Calculated properties

a collision-limit estimate on ωB97M-V//PBE0-D3(BJ) run on gas-phase reaction SnMe(NMe2)3 → SnMe(NMe2)2 + NMe2 (remark: not checked against measurements) finished: log10 of the upper limit to the high-pressure-limit rate constant (s⁻¹) at 200 °C = -7.2, log10 of the upper limit to the high-pressure-limit rate constant (s⁻¹) at 300 °C = -2.4, log10 of the upper limit to the high-pressure-limit rate constant (s⁻¹) at 400 °C = 1.0
r2SCAN+rVV10 run on shorted metal-ferroelectric-metal structure of Pca2_1 Hf0.5Zr0.5O2(001) with Ir(110) as top and bottom electrodes, 8 cation planes thick, ordered alloy, fcc Ir strained to fit the film, abrupt single-domain model, polarization counted from cubic fluorite, polarized from bottom to top, with one O moved from the film's outermost layer into the electrode at the top interface, one per 79 Å², neutral cell, planes counted from the interface that the polarization points away from (remark: not checked against measurements; an electrode reconstructed; the defect is spread over several sites) finished: average atoms-in-molecules (AIM) charge per cation in cation layer 1 = 2.60 e, average atoms-in-molecules (AIM) charge per cation in cation layer 2 = 2.67 e, average atoms-in-molecules (AIM) charge per cation in cation layer 3 = 2.67 e, average atoms-in-molecules (AIM) charge per cation in cation layer 4 = 2.67 e, average atoms-in-molecules (AIM) charge per cation in cation layer 5 = 2.67 e, average atoms-in-molecules (AIM) charge per cation in cation layer 6 = 2.67 e
transition-state theory on optB88-vdW//r2SCAN+rVV10 run on AlN(0001) with every outermost Al atom capped, 75% by NH2 and 25% by NH3, reaction NH2* + BuPO3H2 → O2P(OH)Bu* + NH3 (BuPO3H2 = butylphosphonic acid), 1.00 nm² supercell, gas pressure 10 Pa (remark: r2SCAN+rVV10 missed its lab check on sticking probabilities; a higher saddle may lie on the way; the polar slab has an unscreened field; with estimated vibrations) finished: log10[k(250 °C)/s⁻¹] for the adsorbed precursor state reacting = -16.9
ωB97X-D3(BJ) run on the gas-phase silylation Mo(CH2CHCH2)Cp(CO)2 + SiH4 → Mo(SiH3)Cp(CO)2 + CH3CHCH2 finished: length of the newly formed Mo–Si bond in the first product = 2.31 Å, Mayer bond order of the first product's new molybdenum–silicon bond = 1.09, Hirshfeld partial charge on the Mo atom of the first product = 0.25 e, length of the newly formed H–C bond in the second product = 1.10 Å, Mayer's bond order for the new hydrogen-carbon bond in the second-listed product = 0.96
r2SCAN+rVV10//rev-vdW-DF2 run on Si3H8 adsorbed on Si-terminated TaSi2(10-12) precovered with 9.2 Cl per nm², 1.53 nm² cell (remark: the same calculation in rev-vdW-DF2 missed its lab check on clean surfaces; the surface itself rearranges; it may split as it lands; may include a further rebuilding of the surface; the layer is metastable) finished: surface binding energy of the adsorbate, E_b (negative if bound) = -0.38 eV
PBEsol on r2SCAN geometries run on Ta (elemental tantalum) [No. 229], N interstitial at the (112) coherent twin boundary, after shear displacement parallel to the boundary plane, starting from the ideal structure (remark: not checked against measurements; may be too low, as whole planes slid; may not be converged with the cell's size) finished: E_seg at the most favorable fault site, negative for attraction to the fault = -0.539 eV
rev-vdW-DF2 run on a 3-atom Ta cluster on monolayer WS2, lowest form found, unreacted with the surface (remark: the same calculation in r2SCAN+rVV10 missed its lab check; rests on an intact structure that is metastable against reacting with the surface) finished: island binding energy per atom with respect to well-separated adatoms (> 0 if bound) = 2.54 eV, per-atom energy with the bulk metal as zero = 3.47 eV, cohesive energy per atom of the adsorbed cluster, including its bonding to the surface, vs. free atoms (positive = bound) = 4.79 eV
ωB97X-D3(BJ) run on gaseous PH2(OtBu)⁺, doublet, cation of: (tert-butoxy)phosphine finished: zero-point energy = 3.941 eV
rev-vdW-DF2 on r2SCAN+rVV10 geometries run on Hf2Si2O5N2 (amorphous), reaction Hf-O + H2O → Hf-OH + H-O of one molecule with one Hf-O bond, single typical site: bond length 2.11 Å, Hf under attack with 4 O and 2 N neighbors, departing O with 1 Si and 2 Hf neighbors at 97° and 100° to the bond (remark: barely checked against measurements; a learned potential made the glass; other bonds change too; probably about 0.2 eV too low, to judge by coupled cluster on molecules; the search is unsure in glasses with a metal; the attacked bond doesn't fully break; a higher saddle may lie on the way) finished: reaction barrier measured from the free molecule and the empty glass = 1.31 eV
rev-vdW-DF2//r2SCAN+rVV10 run on bare Ru(0001), reaction [C2H5O]* + Hf(NMe2)4 → NMe2* + [C2H5O]Hf(NMe2)3 (Hf(NMe2)4 = tetrakis(dimethylamido)hafnium) at a full inhibitor layer of ethanol (bound by EtOH → C2H5O* + ½ H2; 5.7 per nm²), 1.57 nm² cell (remark: not checked against measurements; the separated products may be too high) finished: reaction energy between isolated reactants and isolated products = 0.99 eV
LDA run on wurtzite-type GaN with calcium substituted on 8.33% and titanium on 8.33% of the cation sites, (0001) film, in-plane biaxial strain -2%, a single quasi-random Ga40Ca4Ti4N48 configuration (remark: not checked against measurements) finished: a = 3.148 Å, cell parameter c = 5.237 Å
r2SCAN + T-matrix and Boltzmann transport run on ZnInGaO4 (IGZO) [No. 160], Ta_Ga, modeled as ordered, 1 x 10^20 defects per cm^3 of charge +2, ignoring phonon scattering by free carriers, mean over all directions (remark: this method missed its lab check on dopants that give free carriers; the defect's scattering is probably a little low; the real, disordered material conducts heat much less well) finished: κ_lat at 300 K with the defect modeled as a pure force-constant perturbation = 22.4 W m⁻¹ K⁻¹
B3LYP-D4/C-PCM run on aqueous In(OH)2(H2O)-AsH2 + H2SO4 reaction (In–As cleavage, InAs cluster model), with 3 extra waters treated explicitly, 1 mol L⁻¹ preassembled etchant, metal first coordinates the incoming group (remark: this method missed its lab check; the metal has fewer neighbors than in many solids, so may react far more easily than its film; the metal may hold too few waters; ωB97M-V's barriers on metals are below measured ones) finished: free-energy increase ΔG at 25 °C between the two states identified by ωB97M-V as setting the barrier = 90.2 kJ/mol
PBEsol ΔSCF on r2SCAN+rVV10 geometries run on (101) face of alpha-cristobalite SiO2 carrying 4.9 hydroxyls per square nanometre as single silanols, C atom (in a molecule with no bond to the surface; bonded to 2 O and C) of intact adsorbed tBuCOOH, adsorbed at an areal density of 0.61/nm² (remark: not checked against measurements) finished: core-level C 1s binding-energy shift (relative to C bonded to 2 O and C in gaseous tBuCOOH) = 0.07 eV
r2SCAN+rVV10 run on hydroxylated MgO(111), with 13.1 bridging OH per nm², band of the bend of OH bonded to Hf and three Mg (the higher in wavenumber of 2 such; one mode per cell) at the reacting site after the step O-H* + HfCl4 → O-HfCl3* + HCl, supercell cross-section 0.9 nm² (remark: not checked against measurements; the product may have lower forms) finished: out-of-plane IR intensity per cell = 99 km/mol
RPBE run on Al [Fm-3m], in tension along [211], other stresses relaxed finished: true stress in tension at 1% strain = 0.76 GPa, true stress in tension at 2.5% strain = 1.80 GPa, true stress in tension at 5% strain = 3.33 GPa, true stress in tension at 7.5% strain = 4.55 GPa, true stress in tension at 10% strain = 5.43 GPa, true stress in tension at 12.5% strain = 6.09 GPa